compound	space group	system	method	remark	hole conductivity effective mass (directional harmonic mean) [m_e]
HfGeSi2O8	Pm	+1.5% biaxial strain in the (010) plane	DFT-PBE	-	1.734
orthorhombic In<sub>5</sub>ScN<sub>6</sub>	#25	-	DFT-PBE	doubtful: the gap is so narrow that the bands may be inverted	0.150
trigonal MgCd<sub>2</sub>ZnO<sub>4</sub>	#156	-1.5% (11-20) biaxial strain	AM05	-	0.339
monoclinic Cd<sub>6</sub>S<sub>2</sub>SeTe<sub>3</sub>	#8	-	DFT (LDA)	-	0.152
SiH	P-3m1	-	DFT (r2SCAN)	doubtful	0.270
chalcopyrite magnesium silicon diphosphide	#122	+3% (001) biaxial strain	PBE+D3	-	0.323
orthorhombic K<sub>2</sub>TiAs<sub>2</sub>	#72	-	DFT-PBE	doubtful	0.357
trigonal magnesium germanium nitride	#156	-	WC	doubtful: the gap is so narrow that the bands may be inverted	0.396